Computed values

CuNa₂CsO₂ (#139), neutral vacancy on the Cu sublattice, 30-atom host supercell
functional: N12
remark: doubtful
net spin magnetisation per cell: 0.260 μ_B
largest atomic spin magnetic moment: 0.141 μ_B

SnO2 (Pnma), neutral Sn vacancy (site 2 of 2), 48-atom cell
functional: HSE06 hybrid DFT
computed gap between the highest occupied and lowest unoccupied levels: 1.250 eV
net spin magnetisation per cell: 4 μ_B
largest atomic spin magnetic moment: 0.758 μ_B

NiPd₃S₄ (#84), neutral vacancy on the Ni sublattice, 32-site supercell, all Δμ = 0 relative to the elemental phases
functional: r2SCAN meta-GGA
defect formation energy: 2.66 eV

Ir₂NbTiCa (#119), neutral vacancy on the Nb sublattice, 25-site supercell, all Δμ = 0 relative to the elemental phases
functional: GGA-PBEsol
defect formation energy: 3.08 eV

magnesium orthosilicate (Mg₂SiO₄) (#36)
functional: TASK
computed maximum gap around the Fermi energy: 7.352 eV
computed gap between the highest occupied and lowest unoccupied levels: 7.352 eV
experiment: Mg2SiO4 (forsterite, Pnma): band gap = 8.8 eV

MnSc₂C₂ (#12), (001)-oriented surface, 10.8 Å thick
functional: MACE-MPA-0 (machine-learned potential)
surface energy per unit area: 2.09 J/m2

Ga₈P₅As₃ (#160)
functional: DFT-LDA
computed maximum gap around the Fermi energy: 0.896 eV
computed gap between the highest occupied and lowest unoccupied levels: 0.896 eV

In₂AuNi₂ (#156), neutral vacancy on the Au sublattice (11-fold site), 30-site supercell, all Δμ = 0 relative to the elemental phases
functional: r²SCAN+rVV10
defect formation energy: 1.84 eV

AlVO4 (F-43m)
functional: HSE06 hybrid DFT
ΔE_f: -2.79 eV atom⁻¹

Ti2V2AlN3 (P63/mmc)
functional: GGA-PBEsol
ΔE_f: -1.42 eV atom⁻¹

OsCdF₆ (#148), neutral vacancy on the F sublattice, 32-atom host supercell
functional: r2SCAN meta-GGA
mean radial shift ⟨Δr⟩ of the defect's first neighbours (negative if inward): -0.294 Å
largest displacement of a host atom: 0.924 Å

YGe (#141), (001)-oriented surface, 10.6 Å thick
functional: r²SCAN+rVV10
remark: doubtful: it includes the strain energy of another functional's geometry
surface energy per unit area: 1.13 J/m2